Computed values

- Ir(111)/Pca2_1-Hf0.5Zr0.5O2(111)/Ir(111) junction in short circuit, 6 cation planes thick, ordered alloy, fcc Ir strained to fit the film, abrupt single-domain model, polarization counted from cubic fluorite, with 1/2 O removed and 1/2 N added for each outermost cation at its top interface, polarized toward the top interface, at the interface that the polarization points toward: r2SCAN+rVV10 (remark: not checked against measurements) N(film)–Ir(electrode) contacts per unit interface area 13.3 per nm², minimum distance between N in the film and Ir in the electrode 2.07 Å, mean interfacial bond length between film N and electrode Ir 2.10 Å, O(film)–Ir(electrode) contacts per unit interface area 2.2 per nm², minimum distance between O in the film and Ir in the electrode 2.17 Å, mean interfacial bond length between film O and electrode Ir 2.17 Å